First-principles data

At the LAK on r²SCAN geometries level, an In atom (with a share of the trapped electrons; neighbours O at 2.07, 2.17, 2.20 and 2.27 Å; nearest metal In at 2.79 Å; 2.82 Å from the defect) at interstitial H (charge -1; as a hydroxyl; nearest metals Ga at 2.4 Å, In at 2.8 Å, In at 3.0 Å, In at 3.2 Å and Ga at 3.2 Å) in a-In–Ga–Zn–O with cation ratio In:Ga:Zn = 3:2:1 (remark: such values missed their lab check, which had only other elements; a learned potential made the glass; it may ionize in a larger cell; metals trap two of the electrons, and in HSE06 such forms are almost never as stable as charge +1; includes a lasting rearrangement of the glass; the sign means little, as η is near 1) shows a ¹¹⁵In quadrupolar coupling constant C_Q of -355 MHz and an EFG asymmetry parameter η of 0.92.